DFT results

Q: What does HSE06 give for CuFeO(AsO₄) (C2/c)?
A: The theoretical E_gap is 3.37 eV.